Computed values

With r2SCAN+rVV10, we obtain for V substituting for Te in Sc2MnTeO8 in Cmmm (1 in 4) a computed maximum bandgap in the neighbourhood of the Fermi energy of 1.098 eV and a computed energy gap between occupied and unoccupied states of 0.000 eV.